Computed values

epitaxial Al0.25Ga0.75N constrained to the in-plane lattice of its GaN(0001) substrate, Ga atom (bonded to 3 N at 1.96 to 2.00 Å; 1.9 Å from the defect's centre; 3.5 Å into the Al0.25Ga0.75N from the interface at the N face (000-1) of GaN) at an N vacancy (charge 0; spin moment 1 μB; 4.1 Å into the Al0.25Ga0.75N from the interface at the N face (000-1) of GaN) in a stack; r²SCAN ΔSCF on HSE06 geometries (remark: atoms' shifts narrowly missed their lab check; one small model of the interface; the alloy is an ordered stand-in; the mean of any spin-split line; includes this model's interface dipole); Ga 2p binding energy minus its average over interior sites of the GaN without the defect -0.24 eV
amorphous oxide with a metal composition of In:Ga:Zn = 2:1:3, Ga atom (neighbours O at 1.85, 1.93, 1.94 and 2.05 Å; H at 1.65 Å; nearest metal Zn at 2.70 Å; 1.65 Å from the defect) at interstitial H (charge -1; as H on metal; nearest metals Ga at 1.6 Å, In at 1.9 Å, Zn at 2.7 Å, Zn at 3.0 Å and Ga at 3.2 Å); LAK ΔSCF on r²SCAN geometries (remark: not checked against measurements; a learned potential made the glass; usually not the lowest form at this charge; without the cell's charged background, about 0.2 eV higher per unit of positive charge); ΔE_B(Ga 2p) with respect to the pristine-film Ga average -0.29 eV
GaN(0001)–HfO2 interface structure, Ga atom (bonded to 4 N at 1.86 to 2.05 Å; 1.9 Å from the defect's centre; 1.5 Å into the GaN from the interface at the N face (000-1) of GaN) at an N dangling bond (backed by three Ga) (charge -1; 1.1 Å into the GaN from the interface at the N face (000-1) of GaN) in a stack; HSE06 ΔSCF (remark: atoms' shifts narrowly missed their lab check; one small model of the interface); Ga 2p binding energy minus its average over interior sites of the GaN without the defect -0.83 eV
amorphous oxide with a metal composition of In:Ga:Zn = 3:2:1, Ga atom (with a share of the trapped electrons; neighbours O at 1.90, 1.92 and 2.12 Å; nearest metal Zn at 2.34 Å; 1.74 Å from the defect) at an O vacancy (charge 0; the missing O was bonded to 1 In, 1 Ga and 2 Zn; nearest metals Ga at 1.7 Å, Zn at 2.0 Å, In at 2.4 Å, Zn at 2.5 Å and Ga at 3.2 Å); HSE06 ΔSCF on r²SCAN geometries (remark: not checked against measurements; a learned potential made the glass); ΔE_B(Ga 2p) with respect to the pristine-film Ga average -0.62 eV
amorphous GaZnO_x (Ga/Zn = 1/2), Ga atom (with a share of the trapped electrons; neighbours O at 1.83, 1.90 and 1.91 Å; nearest metal Ga at 2.48 Å; 1.43 Å from the defect) at an O vacancy (charge 0; the missing O was bonded to 3 Ga; nearest metals Ga at 1.4 Å, Ga at 1.7 Å, Ga at 2.4 Å, Zn at 3.4 Å and Zn at 3.7 Å); LAK ΔSCF on r²SCAN geometries (remark: not checked against measurements; a learned potential made the glass; includes a lasting rearrangement of the glass); ΔE_B(Ga 2p) with respect to the pristine-film Ga average -0.22 eV
amorphous oxide with a metal composition of In:Ga:Zn = 2:3:1, Ga atom (with a share of the trapped electrons; neighbours O at 1.87, 1.87 and 1.88 Å; nearest metal In at 2.66 Å; 1.64 Å from the defect) at an O vacancy (charge 0; the missing O was bonded to 2 In and 2 Ga; nearest metals Ga at 1.6 Å, In at 1.8 Å, In at 2.5 Å, Ga at 2.8 Å and Zn at 2.9 Å); HSE06 ΔSCF on r²SCAN geometries (remark: not checked against measurements; a learned potential made the glass); ΔE_B(Ga 2p) with respect to the pristine-film Ga average -0.24 eV
amorphous InGaO_x (In/Ga = 2/1), Ga atom (with a share of the trapped electrons; neighbours O at 1.96, 2.00, 2.02 and 2.02 Å; nearest metal In at 2.77 Å; 1.91 Å from the defect) at an O vacancy holding one H (charge -1; as H on metal; the missing O was bonded to 1 In and 2 Ga; nearest metals In at 1.7 Å, Ga at 1.9 Å, Ga at 2.4 Å, In at 3.2 Å and Ga at 3.4 Å); LAK ΔSCF on r²SCAN geometries (remark: not checked against measurements; a learned potential made the glass; it may ionize in a larger cell; metals trap two of the electrons, and in HSE06 such forms are almost never as stable as charge +1; without the cell's charged background, about 0.2 eV higher per unit of positive charge); ΔE_B(Ga 2p) with respect to the pristine-film Ga average -0.85 eV
amorphous oxide with a metal composition of In:Ga:Zn = 1:3:2, metal with a share of the trapped electrons at interstitial H (charge -1; with two electrons trapped on metals); LAK ΔSCF on r²SCAN geometries (remark: not checked against measurements; a learned potential made the glass; without the cell's charged background, about 0.2 eV higher per unit of positive charge; some sites include a lasting rearrangement of the glass; most sites are probably less stable than at charge +1); site-averaged Ga 2p CLS (20 Ga sites, site BE minus mean Ga BE in the defect-free film) -0.47 eV; lower end of the range of Ga 2p binding-energy shifts ΔE_b at 20 Ga sites (zero at the Ga mean of the film without defects) -0.99 eV; Ga 2p core-level binding energy shift relative to the Ga average in the defect-free film (maximum over 20 sites where the atom is Ga) 0.05 eV; site-averaged Zn 2p CLS (6 Zn sites, site BE minus mean Zn BE in the defect-free film) -0.13 eV; lower end of the range of Zn 2p binding-energy shifts ΔE_b at 6 Zn sites (zero at the Zn mean of the film without defects) -0.50 eV; Zn 2p core-level binding energy shift relative to the Zn average in the defect-free film (maximum over 6 sites where the atom is Zn) 0.13 eV